First-principles data

With HSEsol, we obtain for perovskite potassium metatantalate a calculated widest gap near the Fermi level of 3.386 eV and a calculated gap between filled and empty levels of 3.386 eV. In experiments on it, the band gap is 3.5 eV (n-type).